Calculations on a sheet of MoSSe with HSE06@PBE yield an ionization energy of 5.7 eV.
Calculations on CrCoSn2 (space group P2/m) with DFT-LDA yield a net magnetic moment of 0.5 μB/atom.
Calculations on aluminium phosphide (space group P-6m2, #187) with DFT-LDA yield a density of states within about 0.2 eV of the Fermi level of 0.315 states/eV per atom, a mean Fermi velocity of 11.48 10⁵ m/s and an energy relative to the zinc blende structure of 420.0 meV/atom.
Calculations on HfWTi2O8 (space group Cmmm, #65) (-3% uniaxial strain along [100], other dimensions held) with DFT (PBEsol) (remark: doubtful) yield an energy relative to the unstrained cell of 16.86 meV/atom and a uniaxial stress, positive in tension of -16.94 GPa.
Calculations on Cu2ZnSnS3Se (space group P1) (+3.6% uniaxial strain along [010], other dimensions held) with r2SCAN meta-GGA yield an energy relative to the unstrained cell of 7.762 meV/atom and a uniaxial stress, positive in tension of 3.393 GPa.
With LAK, we obtain for MnRuAs (space group P-62m, #189) (-3% biaxial strain in the (0001) plane) a density of states within about 0.2 eV of the Fermi level of 0.268 states/eV per atom, a spin polarisation near the Fermi level of -32.91 %, a largest spin moment on one atom of 3.959 μB, an energy relative to the unstrained cell of 25.69 meV/atom and a mean in-plane stress, positive in tension of -9.415 GPa.
With DFT-LDA, we obtain for AlBN2 (space group Pmma, #51) a calculated smallest direct gap of 2.720 eV.
Calculations on Ba2ZrTiO6 (space group P4/mmm, #123) (-1.2% uniaxial strain along [110]) with DFT (PBEsol) yield a calculated smallest direct gap of 1.944 eV.
With MACE-MPA-0 (machine-learned potential), we obtain for Hf2NbO6 (space group P-3m1) a lowest optical phonon at the zone centre (negative if imaginary) of 89.08 cm⁻¹.
With HSE06 hybrid DFT, we obtain for CaMgAsBr (space group Pmm2, #25) a calculated smallest direct gap of 2.053 eV.
Calculations on AgBiOCl2 (space group Cmcm) with rev-vdW-DF2 yield a formation energy of -0.9 eV/atom.
With PET-OMat-S (machine-learned potential), we obtain for MoNiP2 (space group P-3m1, #164) a bulk modulus of 187 GPa.